strained cells' levels (r2SCAN, without spin-orbit coupling) gives AlHgInSe₄ in I-4, tetragonal a hole deformation potential Ξ_h of 2.4 eV.

r²SCAN gives Be₁₅O₁₆Zn in P3m1, trigonal a ρ_calc of 3.33 g cm⁻³, a formation energy ΔE_cp relative to the most competing phases of 39 meV per atom and a cohesive energy E_c of 6.10 eV atom⁻¹.

HSE06+D3 gives AsNaSn in R3m, rhombohedral an atomic volume of 26.0 Å³ per atom.

r2SCAN+rVV10 predicts that InIr3S6 in Pc (no spin) has a ρ_calc of 8.68 g cm⁻³ and a cohesive energy E_c of 4.87 eV atom⁻¹.

r²SCAN predicts that the (31-2) surface of N₅Sc₂YZr₂ in C2/m, monoclinic has a γ_surf of 1.40 J/m2.

r²SCAN gives Fe₁₇Ga₈V₇ in I4mm, tetragonal an atomic volume of 12.2 Å³ per atom.

r²SCAN predicts that RhGe in Pnma (spin-orbit: if heavy) has a logarithmic average phonon frequency ω_log in r2SCAN, including any spin-orbit correction of 11.2 meV, a clean-limit λ_L (r2SCAN, SOC-corrected where applicable) of 60 nm, a clean-limit coherence length (r2SCAN, with any SOC correction) of 184 nm, a r2SCAN pairing gap variation over the Fermi surface, with spin-orbit correction if any of 69 % and an electron–phonon coupling constant times mean square phonon energy (r2SCAN, including any spin–orbit correction) of 152 meV².

r²SCAN predicts that Mg23Sb3N3 in P4mm (wavelength: 800, thickness: 10) has a lowest of the three principal plasma energies of 0.14 eV, a second-largest principal plasma energy ħω_p as a fraction of the largest of 1, a reflectance at 800 nm of 81 %, a localized surface plasmon resonance quality factor −ε_1/ε_2 at 800 nm of 1.53, a L* of 86 and an a* value of 0.00.

r²SCAN gives the (110) surface of Sr2HgGe in Fm-3m a γ_surf of 0.64 J/m2.

r²SCAN gives La₄O₁₅PbTi₄ in P-3c1, trigonal (remark: without LO-TO splitting) a maximum zone-center phonon frequency (no LO-TO splitting) of 769 cm-1.

Boltzmann transport at a constant relaxation time (r2SCAN's bands fitted to HSE06's, with spin-orbit coupling) gives BrIZr in Cm, monoclinic (temperature: 900, bands: hse06, doping: 19) a Seebeck coefficient at 900 K and an electron concentration of 10¹⁹ cm⁻³ in the constant relaxation time approximation of -524 μV K⁻¹, an electron conductivity effective mass at 900 K and a carrier concentration of 10¹⁹ cm⁻³ of 0.86 mₑ, a complexity factor at 900 K under 10¹⁹ cm⁻³ electron doping of 3.8, a doping-optimized n-type power factor at 900 K for a 10 fs scattering time of 65.5 μW/(cm K²), a doping-optimised n-type power factor along the most favourable axis at 900 K for a 10 fs scattering time of 75.6 μW/(cm K²) and an n-type power factor anisotropy at 900 K (best-axis peak over worst-axis value at the same doping) of 1.3.

r²SCAN predicts that B2 ScCu in Pm-3m has a current spin polarization P (majority minus minority) of 0.00 %, a lowest intraband plasma frequency over all polarization directions of 5.60 eV, a max. eigenvalue of the ω_p tensor of 5.60 eV, a ρλ of 9.3 10⁻¹⁶ Ω m², a resistivity–mean free path product along the most favorable axis of 9.3 10⁻¹⁶ Ω m² and a product of bulk resistivity and mean free path along the least favourable axis of 9.3 10⁻¹⁶ Ω m².

HSE predicts that GePtTe in P2₁3, cubic has a computed electronic band gap of 0.48 eV.

PBEsol, with HSE06's band energies predicts that SSeW in R3m, rhombohedral (carriers: holes) has a μ_h (best axis, full matrix elements) of 800 cm2/V·s, a basal-plane hole mobility of 800 cm2/V·s, a c-axis hole mobility (tetragonal, trigonal or hexagonal crystal) of 360 cm2/V·s, a hole weighted mobility μ_w (mobility × DOS mass^(3/2)) of 290 cm2/V·s, a hole momentum relaxation time of 220 fs and a thermopower magnitude at a hole density of 10¹⁸ cm⁻³ from the same model of 390 μV K⁻¹.

r2SCAN+U predicts that B₂CrGaO₆ in R-3, rhombohedral has a heat of formation of -2.49 eV atom⁻¹.

Boltzmann equation in PET-MAD, on a structure that the potential relaxed and DFT didn't predicts that HgAl2SnAs4 in I-4 (temperature: 300, grain: 50) has a mean LTC at 300 K (phonon Boltzmann equation, machine-learned force field) of 5.63 W/(m K), a lattice thermal conductivity along the most conductive direction at 300 K from the Boltzmann transport equation with a machine-learned potential of 6.01 W/(m K), a min. principal κ_L (300 K, BTE, MLIP) of 4.85 W/(m K), a ratio of largest to smallest principal lattice thermal conductivity at 300 K from the phonon Boltzmann equation with a machine-learnt potential of 1.24, a mean phonon thermal conductivity κ_ph at 300 K for isotopically pure material (Boltzmann transport, machine-learned force field) of 5.72 W/(m K) and a mean relative phonon linewidth at 300 K (BTE, machine-learning potential) of 0.87 %.